Simulation summary

According to MS1, Pb2SnHgS4 (P2/m) (remark: doubtful: it includes the strain energy of another functional's geometry) has a formation enthalpy of -0.3 eV atom⁻¹.
At the LAK level, Cd2Si2PAs3 (Cm) (ordered, space group P1, 50% unlike pairs) (remark: doubtful: it includes the strain energy of another functional's geometry) shows a ΔE relative to the C2 configuration of 103.4 meV per atom.
According to optB88-vdW, Au2InBi3 (P4/mmm) has a V/N of 27 Å3/atom.
According to r2SCAN meta-GGA, elpasolite Cs2AgBiCl6 (-2.25% isotropic strain within the (001) plane) has a m_h* (harmonic average over directions) of 0.387 mₑ, an E_strain of 6.399 meV per atom and an average in-plane normal stress (+ tensile, − compressive) of -1.433 GPa.